DFT results

Σ19(331) grain boundary in Co, second form, with S in hole 1 and B in hole 2
functional: PET-OMATPES (a learned potential)
energy of segregation per defect: -2.00 eV
grain boundary excess energy: -0.747 J m⁻²
excess volume Vex: 0.688 angstrom

O₂ on the Os(0001) surface strained by -3% with 3/4 monolayer of preadsorbed oxygen
functional: BEEF-vdW (VASP)
ΔE‡(O₂ dissociation): 1.3 eV
adsorption energy of dissociatively adsorbed O₂: -1.29 eV
work function before O₂ adsorption: 6.41 eV

Ga for Si in plane 3 (site 1, with 4 Si as neighbours) at a contact of amorphous Zr0.50Si0.50 on Si, sample 3
functional: r2SCAN (VASP, relaxed)
energy of segregation from the bulk: -0.544 eV
n-SBH change: 0.502 eV
volume expansion caused by the dopant: -0.272 Å^3

N hopping along Si¹⁺-B(for O)-P(for Si³⁺) at a Si(001)/SiO2 interface, model B (across 31: Si-O-Si 167°) at +8.5% strain with charge +1
functional: HSE06 (CP2K, on relaxed structures, mesh: 1)
energy after the jump minus energy before: -0.819 eV
activation energy for migration: 2.93 eV

carbon atom moving along the Si⁰–Si³⁺–O pathway in model A of the interface between (001) silicon and SiO₂ (entry 1, with Si–Si distance 2.39 Å and Si–O–Si angle 118°)
functional: PET-MAD (a learned potential)
energy after the jump minus energy before: 3.51 eV
activation energy for migration: 3.90 eV

B_Si defect coordinated to 1 Ni and 4 Si at site 4 in plane 3 of Si/a-Ni₀.₅₀Si₀.₅₀ junction sample 1
functional: r2SCAN (VASP, relaxed)
energy of segregation from the bulk: -0.162 eV
n-SBH change: 0.340 eV
volume expansion caused by the dopant: -10.7 Å^3

P_Si impurity at film site 8 in wide sample 4 of the Si/a-Ti₀.₅₀Si₀.₅₀ interface (local coordination 4 Ti + 5 Si)
functional: r2SCAN
volume expansion caused by the dopant: 8.76 Å^3
residual energy after dopant removal: 0.00091 eV
absolute residual volume change after dopant removal: 0.12 Å^3

O* on the Al monolayer of Al/Cu/Pt(111) with -3% applied strain
functional: PET-MAD (a learned potential)
adsorption energy of atomic oxygen at 1/4 monolayer coverage: -5.18 eV
differential adsorption energy of oxygen on going from 1/4 to 1/2 monolayer: -5.45 eV
adsorption energy of oxygen on increasing the coverage from 1/2 to 1 ML: -6.08 eV
O–surface stretching frequency at 1/4 ML: 468 cm^-1

Ga for Si in plane 2 (site 4, with 2 Ti and 3 Si as neighbours) at a contact of amorphous Ti0.50Si0.50 on Si, sample 23
functional: PET-MAD (a learned potential, unrelaxed)
energy of segregation from the bulk: -0.397 eV

oxygen adlayer formed by exposing Nb(110) to 3 langmuirs of O₂ at 350 K
functional: kinetic Monte Carlo on the mean of r2SCAN and BEEF-vdW
oxygen surface coverage: 0.31 ML

Se substituting for Si in plane 2 (site 3, 4 Si neighbors) at the a-Ti₀.₃₃Si₀.₆₇/Si interface, sample 1
functional: r2SCAN (VASP, relaxed)
energy of segregation from the bulk: -1.73 eV
n-SBH change: -0.259 eV
volume expansion caused by the dopant: 10.2 Å^3

oxygen on a monolayer of Li on Au(111) at +2% strain
functional: r2SCAN (VASP)
adsorption energy of atomic oxygen at 1/4 monolayer coverage: -4.64 eV
differential adsorption energy of oxygen on going from 1/4 to 1/2 monolayer: -3.50 eV
adsorption energy of oxygen on increasing the coverage from 1/2 to 1 ML: 0.359 eV
ΔWF at 1/4 ML coverage: 0.0089 eV
O–surface stretching frequency at 1/4 ML: 186 cm^-1

boron interstitial at site 1 (3 Ti and 5 Ge neighbours) in an amorphous Ti₀.₅₀Ge₀.₅₀ contact layer on germanium (sample 2)
functional: HSE06 + SOC
energy of segregation from the bulk: -0.0246 eV
n-SBH change: 0.0689 eV

Σ5(310) grain boundary in copper with sulfur occupying interstice 1 and oxygen replacing the host atom at the spacious site
functional: r2SCAN (our DFT code, relaxing)
energy of segregation per defect: -1.02 eV
grain boundary excess energy: -0.663 J m⁻²
excess volume Vex: 1.52 angstrom

oxygen adlayer formed by exposing W(110) to 300 langmuirs of O₂ at 600 K
functional: kinetic Monte Carlo on PET-MAD (a learned potential)
oxygen surface coverage: 0.77 ML

Li hopping along Si¹⁺-Si¹⁺-O at a Si(110)/SiO2 interface, model H (entry 5: Si-Si 2.29 Å, Si-O-Si 114°)
functional: PET-MAD (a learned potential)
energy after the jump minus energy before: -1.88 eV
activation energy for migration: 0.693 eV

In_Si defect coordinated to 1 Hf and 4 Si at site 2 in plane 2 of Si/a-Hf₀.₅₀Si₀.₅₀ junction sample 3
functional: r2SCAN
volume expansion caused by the dopant: 7.94 Å^3
residual energy after dopant removal: -8e-05 eV
absolute residual volume change after dopant removal: 0.56 Å^3

In substituting for Si in plane 2 (site 1, 4 Si neighbors) at the a-Ti₀.₅₀Si₀.₅₀/Si interface, sample 17
functional: r2SCAN
volume expansion caused by the dopant: 6.56 Å^3
residual energy after dopant removal: 0.00023 eV
absolute residual volume change after dopant removal: 0.093 Å^3

oxygen on a monolayer of Os on Ir on Os(0001) at +3% strain
functional: BEEF-vdW (VASP)
adsorption energy of atomic oxygen at 1/4 monolayer coverage: -2.79 eV
ΔWF at 1/4 ML coverage: 0.02 eV
O–surface stretching frequency at 1/4 ML: 462 cm^-1

the insertion of AlCl into H3Si-Cl
functional: ωB97M-V (PySCF, def2-TZVPD)
binding energy Eb of the complex: 13.42 kJ/mol
product energy relative to separated reactants: -119.28 kJ/mol

B for Ge in plane 1 (site 3, with 1 Ti, 2 Ge and 1 Si as neighbours) at a contact of amorphous Ti0.33(Si,Ge)0.67 on Si0.5Ge0.5, sample 2
functional: a tunnelling model on r2SCAN (our DFT code, on VASP's structure)
base-10 logarithm of the contact resistivity in Ω·cm²: -9.05

O/Ru/Ag/Ru(0001)
functional: PET-MAD (a learned potential)
adsorption energy of atomic oxygen at 1/4 monolayer coverage: -3.88 eV
differential adsorption energy of oxygen on going from 1/4 to 1/2 monolayer: -3.74 eV
adsorption energy of oxygen on increasing the coverage from 1/2 to 1 ML: -2.87 eV
O–surface stretching frequency at 1/4 ML: 503 cm^-1

S for Si in plane 1 (site 7, with 4 Ti and 3 Si as neighbours) at a contact of amorphous Ti0.50Si0.50 on Si, wide sample 1
functional: r2SCAN
volume expansion caused by the dopant: 3.66 Å^3
residual energy after dopant removal: 0.00013 eV
absolute residual volume change after dopant removal: 0.039 Å^3

Si(110)/SiO₂ interfacial C hop (model D, path CH₂–Si⁴⁺–CH₂ around site 25, CH₂ in place of O, θ(Si–O–Si) = 141°, 127°) at strain ε = -2.0%
functional: PET-MAD (a learned potential)
energy after the jump minus energy before: 2.94 eV
activation energy for migration: 4.04 eV

O/Rh/Ir/Rh(111)
functional: the mean of r2SCAN and BEEF-vdW
adsorption energy of atomic oxygen at 1/4 monolayer coverage: -1.96 eV
differential adsorption energy of oxygen on going from 1/4 to 1/2 monolayer: -1.53 eV
adsorption energy of oxygen on increasing the coverage from 1/2 to 1 ML: -0.598 eV
ΔWF at 1/4 ML coverage: 0.70 eV
O–surface stretching frequency at 1/4 ML: 488 cm^-1
layer inversion energy for the two outermost layers under adsorbed oxygen: 0.23 eV/atom

Σ5(310) grain boundary in molybdenum with sulfur atoms occupying interstices 1 and 3
functional: r2SCAN
energy of segregation per defect: -2.45 eV
grain boundary excess energy: -3.15 J m⁻²
excess volume Vex: 1.89 angstrom

Sb diffusion jump across site 19 along the 143° Si3+–O–Si4+ linkage in model A of the (110) Si/SiO₂ interface at a strain of -1.2%
functional: HSE06
form. energy w.r.t. the atom in c-Si: 4.12 eV
energy after the jump minus energy before: -1.83 eV
activation energy for migration: 0.199 eV

sample 2 of the a-Ti₀.₃₃(Si,Ge)0.67/Si₀.₅Ge₀.₅ contact stack with As in place of Ge in the film (site 5, coordination shell of 5 Ti, 1 Ge and 1 Si)
functional: a tunnelling model on HSE06 + SOC
base-10 logarithm of the contact resistivity in Ω·cm²: -8.47

O–Si⁴⁺–O migration pathway of P around site 19 at the SiO₂/Si(110) interface (model A, Si–O–Si = 139° and 147°, strain ε = +4.4%)
functional: PET-MAD (a learned potential)
energy after the jump minus energy before: -1.16 eV
activation energy for migration: 0.497 eV

Al replacing Ge in layer 1 at an amorphous Ti₀.₃₃(Si,Ge)0.67 contact to Si₀.₅Ge₀.₅ (sample 3, site 3, nearest neighbours: 2 Ti, 1 Ge, 2 Si)
functional: r2SCAN (our DFT code, unrelaxed)
energy of segregation from the bulk: -0.424 eV
n-SBH change: 0.403 eV

Σ = 5 (310) copper grain boundary with silicon segregated to the tight substitutional site
functional: PET-MAD (a learned potential)
energy of segregation per defect: -0.253 eV
grain boundary excess energy: 0.745 J m⁻²
excess volume Vex: 0.861 angstrom

Σ17(410) grain boundary in Mo with a vacancy at the tight site
functional: PET-MAD (a learned potential)
energy of segregation per defect: -2.53 eV
grain boundary excess energy: 1.90 J m⁻²
excess volume Vex: 0.184 angstrom